Relaxed structures from a DFT study of Sn on W's site beside an adatom of H in free-standing monolayer 2H-WSe2

They can include metastable forms and reference structures, such as a clean host or a free molecule. Learned potentials proposed many of the starting structures, and made any amorphous part.

A slab (HSe72SnW35, charge +2, net moment 1 μB), relaxed in r2SCAN+rVV10:
109
Lattice="19.7951 0 0 -9.8975 17.143 0 0 0 19" pbc="T T F"
Se -0.091 2.249 7.068
Se -8.005 15.941 7.068
Se 3.353 1.934 7.182
Se -1.702 4.891 7.243
Se 1.67 4.862 7.229
Se -6.517 13.223 7.247
Se -4.854 16.157 7.229
Se 6.633 1.905 7.265
Se 9.905 1.903 7.302
Se 13.186 1.896 7.339
Se 4.966 4.79 7.264
Se 8.256 4.766 7.293
Se 11.54 4.757 7.321
Se 14.822 4.759 7.321
Se -3.318 7.642 7.312
Se 6.602 7.624 7.304
Se 9.891 7.614 7.319
Se 13.187 7.612 7.312
Se -0.001 7.666 7.293
Se 3.308 7.653 7.288
Se -4.938 10.448 7.31
Se -1.64 10.482 7.303
Se 1.654 10.491 7.313
Se 4.945 10.476 7.333
Se 8.235 10.467 7.338
Se 11.534 10.453 7.321
Se -3.26 13.308 7.293
Se 0.015 13.329 7.312
Se 6.552 13.312 7.346
Se -1.616 16.18 7.288
Se 1.649 16.187 7.336
Se 4.906 16.157 7.342
Se 16.473 1.858 7.369
Se 3.3 13.333 7.362
Se 9.846 13.324 7.366
Se 8.213 16.172 7.62
Sn 0.479 0.28 8.6
W 3.404 0.012 8.844
W 1.716 2.944 8.844
W 4.962 2.865 8.904
W -1.718 3.04 8.925
W -0.012 5.745 8.934
W 3.306 5.74 8.936
W -8.134 14.139 8.923
W -4.929 14.261 8.934
W -3.275 17.134 8.935
W 9.887 0.007 8.979
W 8.25 2.859 8.957
W 11.531 2.85 8.99
W 14.825 2.866 9.004
W 6.601 5.712 8.957
W 9.887 5.708 8.979
W 13.186 5.72 8.988
W 16.479 5.737 8.977
W -1.653 8.589 8.974
W 1.656 8.583 8.969
W 4.949 8.56 8.979
W 8.237 8.558 8.99
W 11.547 8.554 8.988
W 14.833 8.565 8.985
W -3.288 11.415 8.974
W 0 11.429 8.984
W 3.289 11.412 9.004
W 6.582 11.413 9.019
W 9.895 11.399 9.003
W 13.211 11.398 8.977
W -1.636 14.284 8.969
W 1.63 14.282 9.004
W 3.285 17.134 9.02
W 8.126 14.126 9.1
W 4.941 14.282 9.052
W 6.395 17.107 9.1
Se 3.294 1.901 10.533
Se -0.063 2.017 10.503
Se -8.192 16.086 10.503
Se 6.582 1.905 10.598
Se 9.871 1.908 10.649
Se 4.941 4.747 10.599
Se -1.655 4.849 10.649
Se 1.658 4.767 10.582
Se 8.233 4.752 10.636
Se -3.304 7.635 10.647
Se 0.005 7.627 10.625
Se 3.295 7.607 10.635
Se 6.589 7.593 10.648
Se -4.937 10.463 10.65
Se -6.53 13.286 10.645
Se -3.291 13.333 10.625
Se -4.943 16.194 10.581
Se -1.663 16.192 10.635
Se 13.171 1.919 10.672
Se 16.508 1.946 10.654
Se 11.53 4.762 10.652
Se 14.832 4.78 10.658
Se 9.89 7.602 10.653
Se 13.191 7.615 10.663
Se 4.928 10.434 10.669
Se 8.247 10.443 10.672
Se -1.649 10.477 10.652
Se 1.635 10.463 10.659
Se 11.557 10.45 10.658
Se -0.019 13.327 10.66
Se 3.258 13.308 10.68
Se 9.943 13.311 10.655
Se 1.604 16.192 10.667
Se 6.513 13.234 10.766
Se 8.128 16.118 10.758
Se 4.821 16.161 10.771
H 7.349 15.668 11.932

A slab (HSe72SnW35, charge +2, net moment 1 μB), relaxed in r2SCAN+rVV10:
109
Lattice="19.7951 0 0 -9.8975 17.143 0 0 0 19" pbc="T T F"
Se -0.066 2.231 7.094
Se -7.999 15.97 7.096
Se 3.32 1.916 7.204
Se -1.703 4.883 7.237
Se 1.669 4.881 7.208
Se -6.519 13.226 7.237
Se -4.835 16.147 7.208
Se 6.624 1.905 7.258
Se 9.904 1.903 7.289
Se 13.178 1.899 7.323
Se 16.452 1.88 7.342
Se 4.963 4.784 7.258
Se 8.253 4.764 7.287
Se 11.539 4.759 7.306
Se 14.82 4.766 7.306
Se -3.318 7.644 7.295
Se 6.601 7.624 7.289
Se 9.891 7.612 7.305
Se 13.186 7.611 7.301
Se -0.004 7.665 7.284
Se 3.309 7.653 7.282
Se -4.936 10.446 7.295
Se -1.64 10.481 7.291
Se 1.654 10.492 7.298
Se 4.944 10.475 7.316
Se 8.234 10.461 7.323
Se 11.538 10.45 7.306
Se -3.261 13.306 7.284
Se 0.017 13.328 7.298
Se 3.3 13.333 7.344
Se 6.557 13.308 7.329
Se 9.855 13.307 7.341
Se -1.615 16.181 7.282
Se 1.647 16.186 7.316
Se 4.907 16.167 7.33
Se 8.179 16.15 7.543
Sn 0.345 0.2 8.607
W -6.451 17.114 8.85
W 4.95 2.858 8.901
W 8.249 2.852 8.947
W -1.728 3.021 8.911
W 1.699 2.997 8.85
W -0.005 5.741 8.925
W 3.301 5.732 8.928
W 6.595 5.717 8.947
W -8.145 14.135 8.91
W -4.928 14.266 8.925
W -3.282 17.134 8.928
W 9.893 0.008 8.967
W 11.527 2.856 8.977
W 14.816 2.873 8.988
W -3.318 5.747 8.963
W 9.889 5.709 8.967
W 13.183 5.718 8.975
W -1.658 8.587 8.961
W 1.654 8.588 8.957
W 4.953 8.563 8.967
W 8.237 8.553 8.977
W 11.545 8.556 8.975
W 14.835 8.565 8.972
W -6.579 11.395 8.963
W -3.289 11.412 8.961
W 0.001 11.429 8.971
W 3.291 11.413 8.988
W 6.58 11.41 9.001
W 9.896 11.393 8.987
W -1.632 14.28 8.957
W 1.633 14.285 8.988
W 4.941 14.28 9.03
W 3.274 17.134 9.001
W 8.151 14.13 9.073
W 6.416 17.136 9.074
Se 3.276 1.89 10.519
Se -0.042 2.013 10.485
Se -8.174 16.099 10.483
Se 6.58 1.905 10.591
Se 9.875 1.908 10.639
Se 16.491 1.961 10.643
Se 4.941 4.745 10.591
Se -1.658 4.84 10.631
Se 1.655 4.794 10.596
Se 8.233 4.752 10.621
Se 11.53 4.763 10.641
Se 14.83 4.785 10.645
Se -3.305 7.637 10.638
Se 0.002 7.63 10.612
Se 3.297 7.612 10.62
Se 6.59 7.597 10.639
Se 9.891 7.603 10.641
Se 13.189 7.614 10.647
Se 11.559 10.45 10.644
Se -4.936 10.461 10.638
Se -1.648 10.476 10.638
Se 1.637 10.467 10.647
Se -6.534 13.286 10.631
Se -3.289 13.328 10.612
Se -0.013 13.326 10.647
Se 9.945 13.3 10.642
Se -4.917 16.177 10.596
Se -1.656 16.191 10.62
Se 13.166 1.918 10.656
Se 4.929 10.439 10.655
Se 8.245 10.442 10.656
Se 6.524 13.243 10.736
Se 3.263 13.312 10.662
Se 8.134 16.123 10.738
Se 1.608 16.191 10.655
Se 4.834 16.17 10.735
H 7.35 15.67 11.906

A slab (HSe72SnW35, charge +2, net moment 1 μB), relaxed in r2SCAN+rVV10:
109
Lattice="19.7951 0 0 -9.8975 17.143 0 0 0 19" pbc="T T F"
Se 0.098 2.261 7.55
Se 7.993 15.929 7.549
Se 16.44 1.938 7.669
Se -1.669 4.866 7.722
Se 1.707 4.891 7.745
Se 6.518 13.219 7.746
Se 4.85 16.156 7.721
Se 6.606 1.897 7.845
Se 9.887 1.905 7.801
Se 13.159 1.907 7.758
Se 4.974 4.756 7.829
Se 8.253 4.759 7.824
Se 11.536 4.769 7.791
Se 14.827 4.795 7.758
Se 3.321 7.642 7.816
Se 6.61 7.613 7.818
Se 9.904 7.618 7.824
Se 13.192 7.629 7.803
Se -3.307 7.656 7.785
Se 0.004 7.666 7.792
Se 4.94 10.447 7.814
Se -4.946 10.48 7.835
Se -1.652 10.492 7.813
Se 1.643 10.481 7.804
Se 8.266 10.458 7.829
Se 11.559 10.473 7.845
Se -0.014 13.328 7.812
Se 3.261 13.307 7.792
Se -1.651 16.187 7.835
Se 1.614 16.18 7.784
Se 3.325 1.848 7.88
Se -6.552 13.322 7.861
Se -3.3 13.334 7.868
Se 9.96 13.336 7.88
Se -4.914 16.156 7.859
Se -8.21 16.171 8.145
Sn 19.312 0.281 9.049
W 16.391 0.014 9.329
W 18.08 2.943 9.33
W 14.832 2.866 9.395
W 1.719 3.037 9.423
W -3.306 5.741 9.43
W 0.012 5.744 9.432
W 8.132 14.139 9.422
W 4.93 14.262 9.431
W 3.274 17.136 9.429
W 9.909 0.007 9.477
W 4.967 2.863 9.513
W 8.263 2.852 9.493
W 11.545 2.861 9.453
W 3.317 5.738 9.481
W 6.61 5.721 9.494
W 9.908 5.71 9.481
W 13.193 5.715 9.454
W -1.655 8.582 9.467
W 1.655 8.588 9.475
W 4.963 8.564 9.49
W 8.249 8.558 9.494
W 11.559 8.562 9.494
W 14.847 8.56 9.478
W -6.581 11.416 9.524
W -3.286 11.411 9.506
W 0.002 11.428 9.484
W 3.289 11.416 9.475
W 6.586 11.4 9.481
W 9.902 11.409 9.513
W -1.627 14.282 9.506
W 1.638 14.285 9.467
W -3.281 17.135 9.524
W -8.123 14.132 9.628
W -4.935 14.279 9.566
W -6.399 17.109 9.628
Se 16.501 1.902 11.02
Se 0.057 2.013 10.989
Se 8.183 16.09 10.989
Se 9.926 1.909 11.147
Se 13.215 1.906 11.091
Se 14.854 4.746 11.093
Se -1.658 4.762 11.074
Se 1.653 4.847 11.149
Se 11.564 4.753 11.134
Se -3.294 7.605 11.132
Se -0.005 7.625 11.124
Se 13.208 7.593 11.148
Se 3.292 13.336 11.123
Se 6.529 13.29 11.146
Se 1.666 16.194 11.131
Se 4.945 16.199 11.073
Se 3.28 1.946 11.169
Se 6.626 1.92 11.176
Se 4.963 4.78 11.164
Se 8.267 4.763 11.156
Se 3.304 7.636 11.152
Se 6.605 7.616 11.169
Se 9.907 7.603 11.157
Se -4.924 10.431 11.169
Se 11.549 10.445 11.177
Se -1.632 10.461 11.159
Se 1.65 10.477 11.154
Se 4.937 10.465 11.153
Se 8.239 10.455 11.164
Se -3.248 13.304 11.186
Se 0.023 13.327 11.16
Se 9.851 13.328 11.17
Se -1.598 16.193 11.168
H -9.175 16.726 11.2
Se -6.497 13.218 11.284
Se -4.797 16.16 11.285
Se -7.906 15.993 11.451

A slab (HSe72SnW35, charge +2, net moment 3 μB), relaxed in r2SCAN+rVV10:
109
Lattice="19.7951 0 0 -9.8975 17.143 0 0 0 19" pbc="T T F"
Se -0.061 2.227 7.097
Se -7.999 15.975 7.097
Se 3.321 1.916 7.206
Se -1.699 4.88 7.235
Se 1.672 4.881 7.206
Se -6.52 13.23 7.235
Se -4.834 16.149 7.206
Se 6.626 1.906 7.256
Se 9.906 1.904 7.287
Se 13.179 1.899 7.319
Se 16.455 1.883 7.335
Se 4.965 4.784 7.256
Se 8.254 4.764 7.284
Se 11.54 4.759 7.302
Se 14.821 4.765 7.303
Se -3.317 7.643 7.292
Se 6.602 7.625 7.287
Se 9.893 7.613 7.303
Se 13.186 7.612 7.297
Se -0.002 7.664 7.282
Se 3.31 7.653 7.279
Se -4.936 10.447 7.292
Se -1.64 10.481 7.288
Se 1.654 10.492 7.296
Se 4.945 10.475 7.313
Se 8.235 10.462 7.319
Se 11.538 10.452 7.303
Se -3.26 13.307 7.282
Se 0.017 13.328 7.296
Se 3.3 13.333 7.339
Se 6.559 13.307 7.327
Se 9.86 13.307 7.335
Se -1.614 16.182 7.279
Se 1.648 16.186 7.313
Se 4.907 16.168 7.328
Se 8.185 16.154 7.55
Sn 0.356 0.204 8.624
W 4.954 2.859 8.9
W 8.251 2.853 8.945
W -1.728 3.018 8.91
W 1.7 3.001 8.851
W -0.003 5.74 8.924
W 3.303 5.734 8.926
W 6.598 5.718 8.945
W -8.146 14.136 8.91
W -4.927 14.269 8.924
W -6.448 17.113 8.852
W -3.28 17.135 8.926
W 9.894 0.008 8.965
W 11.53 2.857 8.974
W 14.816 2.872 8.985
W -3.316 5.745 8.96
W 9.89 5.709 8.965
W 13.185 5.72 8.972
W -1.657 8.587 8.958
W 1.655 8.588 8.955
W 4.954 8.563 8.965
W 8.24 8.555 8.974
W 11.547 8.557 8.971
W 14.835 8.564 8.968
W -6.58 11.397 8.96
W -3.289 11.413 8.958
W 0.001 11.428 8.968
W 3.291 11.415 8.985
W 6.581 11.41 8.998
W 9.896 11.393 8.984
W -1.631 14.281 8.955
W 1.635 14.284 8.986
W 4.938 14.279 9.026
W 3.275 17.136 8.998
W 16.316 -0.001 9.068
W 8.158 14.13 9.068
Se 3.279 1.892 10.518
Se -0.037 2.022 10.491
Se -8.165 16.098 10.492
Se 6.583 1.906 10.59
Se 9.877 1.908 10.636
Se 16.493 1.964 10.641
Se 4.943 4.747 10.59
Se -1.657 4.84 10.629
Se 1.658 4.798 10.597
Se 8.234 4.753 10.619
Se 11.532 4.764 10.638
Se 14.831 4.784 10.641
Se -3.305 7.636 10.634
Se 0.002 7.63 10.609
Se 3.298 7.613 10.618
Se 6.592 7.598 10.636
Se 9.893 7.603 10.638
Se 13.19 7.614 10.645
Se -4.936 10.461 10.634
Se -1.648 10.476 10.636
Se 1.638 10.468 10.644
Se 11.559 10.451 10.641
Se -6.534 13.287 10.629
Se -3.288 13.328 10.609
Se -0.012 13.326 10.644
Se 9.948 13.299 10.641
Se -4.913 16.178 10.597
Se -1.655 16.191 10.618
Se 13.167 1.919 10.654
Se 4.93 10.44 10.652
Se 8.246 10.442 10.654
Se 6.526 13.244 10.729
Se 3.264 13.312 10.661
Se 8.136 16.125 10.726
Se 1.61 16.191 10.652
Se 4.836 16.171 10.73
H 7.361 15.677 11.903

A slab (HSe72SnW35, net moment 1 μB), relaxed in r2SCAN+rVV10:
109
Lattice="19.7951 0 0 -9.8975 17.143 0 0 0 19" pbc="T T F"
Se -0.088 2.249 7.107
Se -8.029 15.944 7.109
Se 3.334 1.921 7.22
Se -4.863 16.151 7.249
Se 6.624 1.9 7.288
Se 9.906 1.899 7.322
Se 4.96 4.785 7.285
Se 8.254 4.761 7.314
Se 11.544 4.755 7.338
Se 14.828 4.762 7.341
Se -1.702 4.895 7.273
Se 1.666 4.867 7.251
Se -3.315 7.649 7.329
Se 6.6 7.622 7.323
Se 9.893 7.61 7.335
Se 13.191 7.61 7.337
Se -0.002 7.668 7.312
Se 3.306 7.654 7.307
Se -4.932 10.448 7.326
Se 11.545 10.448 7.342
Se -1.639 10.483 7.325
Se 1.653 10.493 7.33
Se 4.942 10.476 7.34
Se -6.527 13.225 7.28
Se -3.265 13.307 7.315
Se 0.016 13.329 7.329
Se -1.62 16.177 7.309
Se 1.653 16.183 7.346
Se 13.189 1.894 7.354
Se 16.468 1.872 7.384
Se 8.232 10.46 7.354
Se 3.305 13.332 7.37
Se 6.569 13.316 7.364
Se 9.853 13.287 7.366
Se 4.925 16.162 7.356
Se 8.264 16.185 7.628
Sn 0.462 0.279 8.662
W 4.952 2.86 8.925
W -1.715 3.035 8.945
W 1.704 2.962 8.875
W 11.624 14.129 8.943
W -6.494 17.135 8.874
W 9.891 -0.001 8.994
W 8.248 2.852 8.974
W 11.534 2.85 9.005
W 14.825 2.867 9.018
W 3.303 5.743 8.955
W 6.596 5.709 8.974
W 9.89 5.706 8.996
W 13.188 5.714 9.006
W -3.316 5.756 8.996
W -0.009 5.755 8.956
W 11.544 8.55 9.005
W -1.653 8.59 8.993
W 1.655 8.587 8.986
W 4.946 8.566 8.993
W 8.241 8.551 9.004
W 14.841 8.569 9.004
W -6.565 11.389 8.996
W -3.289 11.413 8.993
W 0.002 11.431 9
W 3.293 11.414 9.014
W 6.569 11.407 9.025
W 9.895 11.393 9.015
W -4.928 14.262 8.956
W -1.635 14.28 8.986
W 1.638 14.281 9.015
W -3.281 17.128 8.954
W 3.283 17.128 9.028
W 8.181 14.137 9.095
W 4.939 14.278 9.055
W 6.436 17.113 9.1
Se -0.059 2.04 10.542
Se -8.204 16.083 10.534
Se 3.285 1.894 10.551
Se 6.578 1.9 10.613
Se 4.938 4.745 10.616
Se 8.232 4.749 10.648
Se 1.657 4.781 10.608
Se 0.006 7.634 10.645
Se 3.296 7.613 10.649
Se -3.291 13.332 10.642
Se -4.943 16.186 10.608
Se -1.661 16.189 10.648
Se 9.875 1.903 10.66
Se 13.175 1.911 10.682
Se 16.506 1.952 10.662
Se 11.533 4.758 10.667
Se 14.836 4.779 10.674
Se -1.657 4.853 10.662
Se -3.302 7.643 10.67
Se 6.588 7.594 10.658
Se 9.89 7.6 10.669
Se 13.192 7.612 10.674
Se 4.929 10.44 10.681
Se 8.241 10.441 10.678
Se 11.562 10.447 10.669
Se -4.93 10.463 10.673
Se -1.645 10.48 10.667
Se 1.64 10.469 10.671
Se 6.536 13.248 10.749
Se -6.542 13.287 10.653
Se -0.012 13.329 10.672
Se 3.269 13.311 10.689
Se 9.947 13.282 10.672
Se 1.613 16.188 10.678
Se 8.165 16.12 10.758
Se 4.846 16.164 10.763
H 7.338 15.648 11.893

A slab (HSe72SnW35, net moment 1 μB), relaxed in r2SCAN+rVV10:
109
Lattice="19.7951 0 0 -9.8975 17.143 0 0 0 19" pbc="T T F"
Se 0.099 2.256 7.578
Se 8.012 15.93 7.58
Se 16.459 1.925 7.694
Se -1.664 4.868 7.731
Se 4.858 16.15 7.731
Se 6.605 1.895 7.849
Se 9.887 1.901 7.81
Se 13.168 1.902 7.769
Se 4.968 4.761 7.835
Se 8.25 4.757 7.828
Se 11.539 4.765 7.8
Se 14.833 4.788 7.767
Se 1.708 4.894 7.763
Se 3.317 7.649 7.818
Se 6.606 7.612 7.83
Se 9.902 7.615 7.827
Se 13.193 7.627 7.81
Se -3.306 7.656 7.792
Se 0.004 7.668 7.798
Se 4.932 10.446 7.816
Se -4.943 10.48 7.831
Se -1.653 10.494 7.817
Se 1.64 10.483 7.812
Se 8.255 10.454 7.836
Se 11.561 10.468 7.849
Se 6.524 13.22 7.767
Se -0.017 13.329 7.817
Se 3.263 13.306 7.8
Se -1.654 16.183 7.835
Se 1.617 16.177 7.793
Se 3.334 1.864 7.882
Se -6.568 13.326 7.867
Se -3.306 13.336 7.866
Se 9.952 13.303 7.874
Se -4.931 16.162 7.863
Se -8.258 16.187 8.137
Sn 19.329 0.275 9.1
W -1.702 2.958 9.349
W 6.493 17.138 9.349
W 14.841 2.861 9.404
W 1.72 3.029 9.433
W -3.302 5.742 9.436
W 0.01 5.753 9.44
W 8.158 14.134 9.434
W 4.926 14.261 9.441
W 3.279 17.13 9.436
W 9.905 0 9.481
W 4.968 2.867 9.514
W 8.262 2.853 9.496
W 11.547 2.855 9.459
W 6.609 5.715 9.498
W 9.906 5.708 9.485
W 13.198 5.712 9.458
W 3.317 5.76 9.487
W -4.945 8.566 9.48
W -1.653 8.587 9.471
W 1.654 8.589 9.481
W 4.954 8.569 9.495
W 8.252 8.554 9.498
W 11.555 8.554 9.495
W -6.569 11.41 9.521
W -3.29 11.413 9.505
W -0.001 11.431 9.487
W 3.288 11.414 9.481
W 6.565 11.388 9.487
W 9.899 11.4 9.513
W -1.634 14.283 9.506
W 1.636 14.281 9.472
W -3.277 17.127 9.522
W -8.169 14.148 9.612
W -4.936 14.277 9.559
W -6.44 17.121 9.614
Se 16.511 1.895 11.028
Se 0.056 2.036 11.015
Se 8.189 16.082 11.011
Se 9.923 1.904 11.147
Se 13.219 1.902 11.096
Se 11.565 4.75 11.134
Se 14.858 4.744 11.096
Se -1.656 4.775 11.087
Se 1.656 4.852 11.148
Se -3.294 7.609 11.133
Se -0.006 7.631 11.13
Se 13.209 7.594 11.145
Se 3.29 13.333 11.129
Se 6.534 13.286 11.144
Se 1.664 16.191 11.133
Se 4.944 16.19 11.087
Se 6.623 1.913 11.174
Se 3.288 1.956 11.165
Se 4.959 4.783 11.166
Se 8.264 4.76 11.158
Se 3.3 7.644 11.161
Se 6.603 7.614 11.166
Se 9.906 7.602 11.159
Se -4.925 10.437 11.171
Se 11.554 10.444 11.172
Se -1.637 10.466 11.159
Se 1.645 10.48 11.155
Se 4.928 10.463 11.163
Se 8.233 10.451 11.164
Se -3.259 13.308 11.183
Se 0.016 13.329 11.16
Se 9.847 13.296 11.171
Se -1.606 16.189 11.169
H -9.225 16.759 11.203
Se -6.52 13.234 11.26
Se -4.825 16.165 11.265
Se -7.957 16.01 11.422

A slab (HSe72SnW35, charge +1, net moment 2 μB), relaxed in r2SCAN+rVV10:
109
Lattice="19.7951 0 0 -9.8975 17.143 0 0 0 19" pbc="T T F"
Se -0.084 2.227 7.088
Se -8.009 15.955 7.088
Se 3.343 1.929 7.201
Se 1.668 4.856 7.235
Se -4.857 16.158 7.235
Se 6.629 1.905 7.268
Se 9.906 1.903 7.304
Se 13.183 1.896 7.334
Se 4.965 4.787 7.268
Se 8.255 4.765 7.294
Se 11.541 4.758 7.318
Se 14.823 4.762 7.32
Se -1.7 4.881 7.254
Se -3.316 7.642 7.309
Se 6.602 7.626 7.304
Se 9.892 7.615 7.318
Se 13.188 7.613 7.314
Se -0.001 7.661 7.294
Se 3.307 7.651 7.289
Se -4.937 10.449 7.309
Se -1.641 10.48 7.304
Se 1.654 10.491 7.311
Se 4.945 10.477 7.327
Se 8.235 10.468 7.334
Se 11.536 10.455 7.32
Se -6.52 13.229 7.254
Se -3.263 13.31 7.294
Se 0.015 13.328 7.311
Se 6.561 13.316 7.346
Se -1.618 16.18 7.289
Se 1.649 16.185 7.327
Se 4.915 16.166 7.346
Se 16.463 1.875 7.362
Se 3.301 13.333 7.353
Se 9.856 13.319 7.363
Se 8.24 16.185 7.62
Sn 0.48 0.276 8.656
W 3.41 0.005 8.861
W 1.71 2.949 8.861
W 4.961 2.863 8.911
W -1.718 3.021 8.929
W -0.008 5.744 8.938
W 3.305 5.739 8.938
W -8.139 14.143 8.929
W -4.926 14.263 8.938
W -3.274 17.134 8.938
W 9.89 0.002 8.976
W 8.25 2.858 8.957
W 11.533 2.855 8.987
W 14.818 2.869 9
W -3.318 5.745 8.976
W 6.601 5.714 8.957
W 9.889 5.709 8.977
W 13.185 5.719 8.986
W -1.654 8.585 8.973
W 1.655 8.583 8.967
W 4.948 8.563 8.976
W 8.24 8.559 8.987
W 11.546 8.557 8.986
W 14.836 8.565 8.984
W -6.58 11.396 8.977
W -3.289 11.417 8.973
W 0 11.428 8.981
W 3.291 11.416 8.999
W 6.579 11.411 9.013
W 9.894 11.396 9.001
W -1.636 14.283 8.967
W 1.635 14.284 8.999
W 4.935 14.277 9.043
W 3.275 17.134 9.013
W 8.146 14.143 9.09
W 6.424 17.125 9.09
Se 3.296 1.902 10.543
Se -0.056 2.026 10.535
Se -8.17 16.08 10.536
Se 6.585 1.905 10.6
Se 9.876 1.907 10.643
Se 4.943 4.749 10.6
Se -1.657 4.843 10.644
Se 1.658 4.774 10.591
Se 8.235 4.753 10.633
Se 11.532 4.763 10.65
Se -3.304 7.637 10.648
Se 0.005 7.628 10.625
Se 3.296 7.61 10.632
Se 6.59 7.597 10.644
Se 9.891 7.604 10.65
Se -4.935 10.462 10.648
Se -1.648 10.476 10.648
Se -6.531 13.286 10.644
Se -3.288 13.332 10.625
Se -4.933 16.191 10.591
Se -1.659 16.191 10.632
Se 13.169 1.916 10.668
Se 16.498 1.96 10.652
Se 14.831 4.782 10.656
Se 13.191 7.615 10.658
Se 4.928 10.438 10.664
Se 8.245 10.445 10.668
Se 1.638 10.466 10.654
Se 11.557 10.452 10.656
Se 6.521 13.242 10.749
Se -0.014 13.327 10.654
Se 3.261 13.31 10.675
Se 9.947 13.306 10.652
Se 1.607 16.19 10.664
Se 4.832 16.168 10.749
Se 8.139 16.127 10.756
H 7.34 15.666 11.912

A slab (HSe72SnW35, charge +1), relaxed in r2SCAN+rVV10:
109
Lattice="19.7951 0 0 -9.8975 17.143 0 0 0 19" pbc="T T F"
Se -0.106 2.254 7.084
Se -7.998 15.921 7.083
Se 3.346 1.93 7.198
Se 1.664 4.865 7.248
Se -4.851 16.149 7.247
Se 6.629 1.9 7.286
Se 9.903 1.901 7.327
Se 4.961 4.788 7.286
Se 8.254 4.764 7.318
Se 11.54 4.756 7.345
Se 14.822 4.765 7.347
Se -1.71 4.898 7.27
Se -3.316 7.648 7.335
Se 6.599 7.623 7.327
Se 9.89 7.613 7.345
Se 13.187 7.612 7.343
Se -0.003 7.669 7.316
Se 3.306 7.654 7.311
Se -4.931 10.444 7.335
Se -1.636 10.482 7.329
Se 1.655 10.492 7.336
Se 11.539 10.45 7.347
Se -6.51 13.211 7.271
Se -3.257 13.304 7.317
Se 0.018 13.328 7.336
Se -1.615 16.177 7.311
Se 13.182 1.896 7.364
Se 16.455 1.864 7.392
Se 4.946 10.477 7.355
Se 8.234 10.465 7.363
Se 3.303 13.334 7.384
Se 6.554 13.318 7.362
Se 9.843 13.314 7.392
Se 1.65 16.185 7.355
Se 4.915 16.157 7.361
Se 8.229 16.179 7.626
Sn 0.467 0.268 8.589
W 3.402 0.003 8.855
W 1.706 2.943 8.855
W 4.954 2.859 8.921
W -1.721 3.034 8.941
W -8.131 14.133 8.941
W 9.888 0.003 9.001
W 8.245 2.855 8.979
W 11.527 2.852 9.013
W 14.821 2.87 9.025
W -0.014 5.749 8.955
W 3.3 5.739 8.955
W 6.596 5.71 8.979
W 9.887 5.706 9.003
W 13.182 5.717 9.014
W -3.318 5.753 9.002
W -1.654 8.59 8.999
W 1.655 8.585 8.992
W 4.948 8.56 9.001
W 8.235 8.554 9.013
W 11.544 8.554 9.014
W 14.839 8.566 9.012
W -6.572 11.39 9.002
W -3.284 11.413 8.999
W 0.004 11.43 9.008
W 3.291 11.412 9.025
W 6.578 11.419 9.039
W 9.898 11.397 9.025
W -4.924 14.254 8.955
W -1.634 14.281 8.992
W 1.632 14.284 9.026
W -3.276 17.129 8.955
W 3.283 17.128 9.039
W 8.127 14.133 9.115
W 4.945 14.283 9.071
W 6.406 17.11 9.115
Se 3.282 1.893 10.543
Se -0.074 1.994 10.502
Se -8.207 16.08 10.502
Se 6.575 1.901 10.616
Se 4.935 4.741 10.616
Se 1.65 4.76 10.598
Se 0.006 7.627 10.648
Se -3.289 13.332 10.648
Se -4.949 16.19 10.598
Se 9.869 1.906 10.669
Se 13.169 1.916 10.69
Se 16.5 1.95 10.669
Se 8.229 4.749 10.655
Se -1.658 4.847 10.665
Se 11.528 4.76 10.676
Se 14.833 4.783 10.681
Se -3.301 7.64 10.676
Se 3.293 7.605 10.655
Se 6.586 7.591 10.669
Se 9.887 7.601 10.676
Se 13.19 7.613 10.685
Se 4.93 10.437 10.688
Se 8.245 10.444 10.69
Se -4.93 10.462 10.677
Se -1.643 10.478 10.676
Se 1.639 10.464 10.681
Se 11.56 10.451 10.681
Se -6.528 13.281 10.664
Se -0.015 13.328 10.682
Se 3.263 13.311 10.699
Se 9.941 13.309 10.669
Se -1.664 16.19 10.655
Se 1.607 16.191 10.688
Se 6.518 13.244 10.785
Se 8.143 16.128 10.771
Se 4.832 16.162 10.786
H 7.33 15.66 11.917
